amorphous SiO2 with 4.1×10¹⁴ OH/cm², reaction O-H* + RuCp2 → O-Ru(C5H5)* + CpH (RuCp2 = bis(cyclopentadienyl)ruthenium) at a full inhibitor layer of bis(dimethylamino)dimethylsilane (bound by SiMe2(NMe2)2 + H* → SiC4H12N* + C2H7N; 2.1 per nm²), 1.45 nm² cell, gas at 10 Pa
functional: transition-state theory on ωB97M-V//r²SCAN+rVV10
remark: not checked against measurements; one patch of a glass that a learned potential made; the separated products may be too high; the slab has a lower form; with estimated vibrations
Ea,des of the gaseous product at 250 °C (Arrhenius): 1.04 eV
log10(k_des/s⁻¹) of the gaseous product at 250 °C: 8.0